## surface reaction CH3OH* → CH2OH* + H* over Ru(10-15) at a Me-amd coverage of 2.4 per nm², 1.69 nm² cell, Me-amd: N,N'-dimethylacetamidinate
harmonic transition-state theory on RPBE//rev-vdW-DF2 results
log10 of the reverse rate constant in s⁻¹ at 300 °C, per site at unit coverages: 6.6

## the reaction Rh(EtCp)(CO)2* + O* → Rh(CO)2* + cyclo[C(CH2CH3)(O)CHCHCHCH]* on Rh(111)
harmonic transition-state theory on RPBE//rev-vdW-DF2 results
remark: a ligand is bound by another atom than usual; the saddle is only one stage's, and another may be higher; DFT didn't follow the whole path
log10 of the reverse rate constant in s⁻¹ at 300 °C, per site at unit coverages: -2.1